First-principles data

freestanding 2H-WS<sub>2</sub> (monolayer, 2% biaxial tensile strain) with one S interstitial inside the sheet
functional: HSE06
remark: the same atoms are lower as another defect; not checked against measurements
binding energy of the free neutral atom to the sheet (positive if bound): -3.05 eV

isolated Cl adatom on a free-standing β-As monolayer
functional: r2SCAN+rVV10
remark: not checked against measurements
binding energy of the free neutral atom to the sheet (positive if bound): 1.63 eV

H adatom defect in free-standing monolayer InSe
functional: rev-vdW-DF2
remark: the same atoms are lower as another defect; not checked against measurements
binding energy of the free neutral atom to the sheet (positive if bound): 0.89 eV

tin ad-atom on a single freestanding sheet of 2H-phase MoS<sub>2</sub>
functional: HSE06
remark: not checked against measurements
binding energy of the free neutral atom to the sheet (positive if bound): 0.76 eV